{"formula": "Sc3GaO6", "sg": "R-3", "case": "(21-34) surface, ending in Sc2O3 over Sc2Ga2O6", "xc": "DFT (r2SCAN)", "change in distance of the outermost O atoms from the slab midplane on relaxation [Å]": -0.06}
{"formula": "theta-TaN", "sg": "P6̄m2, no. 187", "case": "(0001)-oriented surface, terminated by a half-occupied layer of N over Ta", "xc": "DFT (r2SCAN)", "change in distance of the outermost N atoms from the slab midplane on relaxation [Å]": -0.31}
{"formula": "calcium indium nitride Ca₂InN", "sg": "Cmcm, no. 63", "case": "(001)-oriented surface, terminated by Ca₂InN over Ca₂InN", "xc": "DFT (r2SCAN)", "change in distance of the outermost In atoms from the slab midplane on relaxation [Å]": 0.12, "change in distance of the outermost N atoms from the slab midplane on relaxation [Å]": -0.12}
{"formula": "CuMg₂(PO₄)₂", "sg": "P1̄, no. 2", "case": "(001)-oriented surface, terminated by O over O and Mg", "xc": "DFT (r2SCAN)", "change in distance of the outermost O atoms from the slab midplane on relaxation [Å]": -0.01}
{"formula": "rhombohedral YOF", "sg": "R-3m", "case": "(10-11) surface, ending in F over Y", "xc": "DFT (r2SCAN)", "change in distance of the outermost F atoms from the slab midplane on relaxation [Å]": 0.02}
{"formula": "Zn₂Sn₂AsP₃", "sg": "C2, no. 5", "case": "(100)-oriented surface, terminated by a half-occupied layer of P over ZnSn", "xc": "DFT (r2SCAN)", "change in distance of the outermost P atoms from the slab midplane on relaxation [Å]": 0.02}
{"formula": "rubidium tungsten chloride RbW₃Cl₉", "sg": "P3̄, no. 147", "case": "(0001)-oriented surface, terminated by Rb over 6 Cl", "xc": "r²SCAN+U", "change in distance of the outermost Rb atoms from the slab midplane on relaxation [Å]": -1.05}
{"formula": "Tl2Pb(SeO4)2", "sg": "R-3m", "case": "(11-20) surface, ending in 2 O over Tl2PbSe2O4", "xc": "r²SCAN+rVV10", "change in distance of the outermost O atoms from the slab midplane on relaxation [Å]": 0.06}
{"formula": "intermetallic TbMn₄Al₈", "sg": "I4/mmm, no. 139", "case": "(110)-oriented surface, terminated by a half-occupied layer of Mn over 2 Al", "xc": "DFT (r2SCAN)", "change in distance of the outermost Mn atoms from the slab midplane on relaxation [Å]": 0.11}
{"formula": "intermetallic SrAgZn", "sg": "Imm2, no. 44", "case": "(110)-oriented surface, terminated by a half-occupied layer of Sr over Ag", "xc": "DFT (r2SCAN)", "change in distance of the outermost Sr atoms from the slab midplane on relaxation [Å]": -0.07}
{"formula": "intermetallic MgTaIr₂", "sg": "I4/mmm, no. 139", "case": "(001)-oriented surface, terminated by a half-occupied layer of MgTa over 2 Ir", "xc": "DFT (r2SCAN)", "change in distance of the outermost Mg atoms from the slab midplane on relaxation [Å]": -0.06, "change in distance of the outermost Ta atoms from the slab midplane on relaxation [Å]": -0.48}
{"formula": "gadolinium nickel antimonide GdNiSb₂", "sg": "P4/nmm, no. 129", "case": "(100)-oriented surface, terminated by GdNiSb₂ over GdNiSb₂", "xc": "DFT (r2SCAN)", "change in distance of the outermost Gd atoms from the slab midplane on relaxation [Å]": -0.20, "change in distance of the outermost Ni atoms from the slab midplane on relaxation [Å]": -0.34}